First-principles data

α-quartz SiO2(0001) with a geminal silanol surface concentration of 9.7 × 10¹⁴ cm⁻², C atom (in C12H33HfN4; bonded to 2 H, N and C; C-N 1.48 Å, C-C 1.51 Å) of reacted Hf(NEtMe)4 (turned into C12H33HfN4 (with H from the slab, on O)), at a coverage of 0.70/nm²
functional: r2SCAN+rVV10
remark: other products may be lower
shortest bond length C-H: 1.09 Å
longest bond length C-H: 1.10 Å
height above the adsorbate-free surface's top heavy atom: 3.3 Å

bare (111)-oriented rhodium surface, C atom (bonded to 3 H and C; one of 2 alike) of intact adsorbed AlMe2(OiPr), at a coverage of 1.01/nm²
functional: r2SCAN+rVV10
remark: partly dissociated, with a bond stretched by over 18%; at best metastable, as a reacted form is lower
shortest bond length C-H: 1.09 Å
longest bond length C-H: 1.10 Å
bond length C-C: 1.51 Å
height above the adsorbate-free surface's top heavy atom: 3.4 Å

bare (110)-oriented molybdenum surface, C atom (bonded to 3 H and C) of intact adsorbed RuCpEt(CO)2, at a coverage of 0.89/nm²
functional: r2SCAN+rVV10
shortest bond length C-H: 1.09 Å
longest bond length C-H: 1.10 Å
bond length C-C: 1.52 Å
height above the adsorbate-free surface's top heavy atom: 3.5 Å

Ru(0001)-(2×2) with 0.25 ML of O in hcp sites, C atom (in C2H6NSi; bonded to 3 H and N; one of 2 alike) of reacted SiH3(NMe2) (split into C2H7NSi (on Ru) and 2 × H (on Ru)), at a coverage of 0.99/nm²
functional: r2SCAN+rVV10
remark: other products may be lower
shortest bond length C-H: 1.09 Å
longest bond length C-H: 1.10 Å
bond length C-N: 1.46 Å
height above the adsorbate-free surface's top heavy atom: 3.0 Å